Simulation summary

GaIn₂Ag in Cm, #8
functional: GGA-PBEsol
mean distance between the gallium site and the 12 closest atoms: 3.071 Å